DFT results

crystal & symmetry & system & theory & remark & isotropic part of the ²⁹Si hyperfine tensor [MHz] & ²⁹Si dipolar hyperfine coupling T (A∥ = a$_{iso}$ + 2T) [MHz] \\
\hline
diamond cubic Si & Fd-3m & interstitial Hf, charge +2, spin 1, about C3v symmetry, nucleus: Si with 4 Si at 2.35 to 2.52 Å and 1 Hf at 2.78 Å, 2.78 Å from the atom with the most spin, mean of 3 alike & DD-PBE0 on HSE06 geometries & the ground state is unsure; the isotropic part lacks core polarization & 3.06 & -2.16 \\